Simulation summary

Task: estimate the PBEsol on HSE06 geometries result for a vacancy–Cu defect pair (VZn–CuZn) in wurtzite ZnO (P6_3mc, #186) (net charge -2, electron spin 1/2, roughly Cs local symmetry).
Answer: sum of Cu atomic spin populations 0.55 electrons, sum of O atomic spin populations 0.41 electrons and sum of Zn atomic spin populations 0.04 electrons